Computed values

According to HISS, Ta2Nb7(010) (space group C2/m, No. 12) (9.3 Å thick film) has an E_vac − EF of 4.87 eV.
At the HISS level, Ag2In(010) (space group Pnma, No. 62) (6.3 Å thick film) shows an E_vac − EF of 4.00 eV.
According to DFT-PBEsol, a 2D form of Pd5SnSe2 has an E_vac − EF of 4.76 eV.
According to HISS, Hf2NiGeSi(010) (space group C2/m, No. 12) (7.7 Å thick film) has an E_vac − EF of 4.44 eV.